Mg<sub>8</sub>Cd<sub>8</sub>Zn<sub>15</sub>SiTe<sub>32</sub> (P-4, No. 81) | HSEsol | net magnetic moment: 0.0 μB/atom